Simulation summary

CsHgInCl6 [P312] by DFT (LDA) => elastic stiffness constant C33 18.27 GPa, elastic stiffness constant C44 8.39 GPa, Poisson's ratio ν_H in the Hill approximation 0.378, polycrystalline P-wave velocity 2.642 km/s, isotropic aggregate V_S 1.169 km/s, elastic Debye temperature θ_D 123.8 K
Ag4Li2InGa [Cmmm], fixed Ag4Zn2InGa cell by DFT-r2SCAN => computed E_gap 0.0 eV
TiSnS4 [P-3m1], +1.5% equibiaxial strain in (0001) by DFT (LDA) => computed E_gap 0.3 eV
RbLi2CuSe2 [I4mm] by PBEsol+D3 => wavenumber of the lowest-lying optical phonon at the Brillouin zone centre (negative if imaginary) 31.71 cm-1